crystal; space group; functional; average volume per atom [A^3/atom]
trigonal As2B2GaSb; P3m1; DFT-HSE06; 18